DFT results

r²SCAN predicts that Na₃SeO₄F (space group I4/mcm) has a mean electron effective mass of 0.62 m_e.
r²SCAN gives InGaSSe (space group Pmn2₁) (-2% (001) biaxial strain) a mean electron effective mass of 0.33 m_e.
GGA-PBEsol predicts that SrAuS₂ (space group C2/m) has a mean electron effective mass of 0.22 m_e.
r2SCAN-L gives ScCuV₂O₇ (space group C2) (remark: doubtful) a mean electron effective mass of 1.88 m_e.
GGA-PBEsol gives Ag₂Al₂STe₃ (space group Pc) (ordered P1 structure with 42% unlike-atom pairs) a mean electron effective mass of 0.14 m_e.
HSE predicts that LiReO₄ (space group I4₁cd) (remark: doubtful) has a mean electron effective mass of 5.01 m_e.
rVV10 gives PbGeBr4 (space group P2/m) a mean electron effective mass of 0.36 m_e.
HLE17 gives C14H8S2 (space group P21/c) (on the lattice of C14H8Se2) (remark: doubtful) a mean electron effective mass of 3.35 m_e.
GGA-PBEsol gives Lu₃CuO₆ (space group P1̄) a mean electron effective mass of 1.77 m_e.
Experimentally, unstrained C (diamond, Fd-3m) has an electron mass of 0.386 m_e (single crystal, conductivity, time-resolved cyclotron resonance). GGA-PBEsol predicts that C (space group C2/m) (uniaxial strain ∥ [100]: +1%) has a mean electron effective mass of 0.45 m_e.
r²SCAN gives cubic double perovskite Sr₂AlTaO₆ (+1% (110) biaxial strain) a mean electron effective mass of 0.86 m_e.
GGA-PBEsol gives Si₂GeC₃ (space group Cm) (-0.8% (100) biaxial strain) (remark: doubtful) a mean electron effective mass of 0.40 m_e.
DFT-LDA gives SrPdBi₂O₆ (space group R3) a mean electron effective mass of 1.01 m_e.
r2SCAN+D3(BJ) gives C₃H₃BrO₂ (space group Cmc2₁) (at 4 GPa) (remark: doubtful) a mean electron effective mass of 2.26 m_e.
r²SCAN predicts that LaY₃Ge₂Mo₂O₁₆ (space group C2) (-1.5% (010) biaxial strain) (remark: doubtful) has a mean electron effective mass of 2.23 m_e.
r²SCAN gives Hf₂ZrSiO₈ (space group P4̄2m) (using the Hf₂ZrTiO₈ cell parameters) a mean electron effective mass of 2.31 m_e.
DFT-LDA gives PbTi₂SiO₆ (space group Fm3̄m) (at 8 GPa) (remark: doubtful) a mean electron effective mass of 0.59 m_e.
r2SCAN+D3(BJ)-ATM predicts that C₆Cl₂N₄S₂ (space group P2₁/c) (at 6 GPa) has a mean electron effective mass of 1.21 m_e.
r2SCAN+D3(BJ) gives COTe (space group R3m) (uniaxial strain ∥ [112̄0]: -1%) (remark: doubtful) a mean electron effective mass of 1.07 m_e.
GGA-PBEsol predicts that Cu₂Sc₂Se₂TeS (space group P1) (remark: doubtful: the gap is so narrow that the bands may be inverted) has a mean electron effective mass of 0.46 m_e.
r2SCAN-L gives C₁₀H₄Br₄N₂ (space group Cc) a mean electron effective mass of 3.71 m_e.
HSE gives Lu₂Si₂O₇ (space group C2/m) (under +3.38% shear between [001] and [010]) a mean electron effective mass of 0.47 m_e.
optPBE-vdW gives C₁₂H₄F₄Cl₂O₂ (space group P1̄) (remark: doubtful) a mean electron effective mass of 2.69 m_e.
r²SCAN gives YAlO₃ (space group Pnma) a mean electron effective mass of 1.82 m_e.
r²SCAN gives Be₂Zn₅S₇ (space group R3m) (+3% (0001) biaxial strain) a mean electron effective mass of 0.25 m_e.
GGA-PBEsol predicts that LaTaO4 (space group Cmc21) (-3% uniaxial strain along [100]) (remark: doubtful) has a mean electron effective mass of 1.27 m_e.
GGA-PBEsol predicts that Ba₂TlO₃F (space group P4/nmm) (remark: doubtful: the gap is so narrow that the bands may be inverted) has a mean electron effective mass of 0.30 m_e.
r²SCAN gives K₂CdCl₄ (space group C2/m) a mean electron effective mass of 0.46 m_e.
WC gives Li2GeTe3 (space group Cc) a mean electron effective mass of 0.51 m_e.
HLE17 predicts that XeCl₄ (space group I4/m) (at 4 GPa) has a mean electron effective mass of 0.84 m_e.
DFT-LDA predicts that C₁₀H₄F₂O₂S (space group Pnma) (at 3 GPa) has a mean electron effective mass of 2.09 m_e.
BLYP gives Na₂TlAsO₄ (space group I4̄2m) a mean electron effective mass of 0.70 m_e.